DFT results

Within r2SCAN, BaSrSiO₄(010) surface (space group Pnma, orthorhombic) is found to have a specific surface energy of 0.92 J m-2. The (102) surface of MnPt (space group P4/mmm) was studied in r2SCAN, where its specific surface energy equals 2.07 J m-2.